Simulation summary

## WN [Pm-3m], Cd on W's site
optB86b-vdW on r²SCAN geometries results
remark: not checked against measurements
dissolution energy of Cd with elemental bulk Cd and W as reference states: 4.27 eV

## TaC [Fm-3m], interstitial He, most stable site, He next to 4 C and 4 Ta, He taken from He gas
r²SCAN+rVV10 on rescaled r²SCAN geometries results
remark: not checked against measurements
E_sol (no ZPE): 5.92 eV
zero-point-corrected dissolution energy (zero-point term from r²SCAN): 6.06 eV